the (20-21)[1-210] symmetric tilt grain boundary in AlB2-type TiB2 by DFT-r2SCAN → shortest B-B distance 1.67 Å, shortest B-Ti distance 2.29 Å, shortest Ti-Ti distance 2.71 Å